DFT results

crystal; symmetry; system; theory; result
SrCa2Te3(001) surface; Immm, No. 71; thickness t = 6.8 Å; HSE06 hybrid DFT; theoretical band gap 1.49 eV
Cd3Hg3SeTe5; Cm; -; MACE-MPA-0 (machine-learned potential); bulk elastic modulus 35 GPa
Lu4Hf3O12(110) surface; P-1, No. 2; thickness t = 7.8 Å; HSE06 hybrid DFT; theoretical band gap 5.16 eV
Hf2ZrNbN4(100) surface; I-4m2, No. 119; thickness t = 6.7 Å; PET-OMAD-S (machine-learned potential); surface energy 1.30 J/m^2